formula  case  method  remark  adsorption energy of the intact molecule, negative when bound [eV]
pristine Ru(0001)  MoCl5 adsorbed on a full inhibitor layer of trimethoxy(propyl)silane (bound by Si(nPr)(OMe)3 → SiC6H15O3* + ½ H2; 1.9 per nm²), less one molecule per cell,, cell footprint 1.57 nm²  rev-vdW-DF2//r²SCAN+rVV10  not checked against measurements  -5.45
methylated amorphous SiO2 (a model of SiOCH), with 2.8 Si-CH3 and 1.4 OH per nm²  aniline adsorbed, 1.45 nm² cell  ωB97M-V//r²SCAN+rVV10  not checked against measurements; one patch of a glass that a learned potential made; the slab may have a lower form  -0.98
bare W(110)  (tert-butylimido)tris(dimethylamido)tantalum adsorbed on a full inhibitor layer of butanethiol (bound by BuSH → C4H9* + S* + ½ H2; 2.7 per nm²), less one molecule per cell,, 1.48 nm² cell  optB88-vdW//r²SCAN+rVV10  not checked against measurements; the inhibitors move aside, over an unknown barrier  -1.00
amorphous Al2O3 surface with an OH density of 7.2 nm⁻²  phenylphosphonic acid adsorbed, cell footprint 1.11 nm²  optB88-vdW//r²SCAN+rVV10  not checked against measurements; includes a surface proton's move; one patch of a glass that a learned potential made; the slab has a lower form  -2.46